First-principles data

Calculations on Ag_Ga in β-gallium(III) oxide [#12] (charge -1, spin 1/2, on the Ga site with 6 O at a mean 2.00 Å, about C1 symmetry, nucleus: Ag with 6 O at 2.08 to 2.41 Å, part of the defect and with the most spin) with DFT-HSE06 (remark: transition-metal guests' couplings missed their lab check; the orbital term is left out, and may be large) yield a smallest-magnitude principal value of the ¹⁰⁷Ag hyperfine tensor of 54.0 MHz, an intermediate-magnitude principal value of the ¹⁰⁷Ag hyperfine tensor of 91.8 MHz, a ¹⁰⁷Ag A-tensor principal component (largest in magnitude) of 182 MHz and a core-polarisation contribution to the isotropic ¹⁰⁷Ag hyperfine constant of 22.4 MHz.